We ran DFT (PBEsol) on Zn7HgSe4S4 (Pm) (+2% equibiaxial strain in (001), other strain components zero) and found that its hole effective mass (harmonic mean over directions) is 0.306 mₑ.

When AlGaPAs (Pmm2) (uniaxial [010] strain of -1.6%) is calculated with DFT (PBEsol), the hole effective mass (harmonic mean over directions) is 0.213 mₑ, the energy relative to the unstrained structure is 2.175 meV per atom and the stress along the uniaxial loading direction (positive for tension) is -1.985 GPa.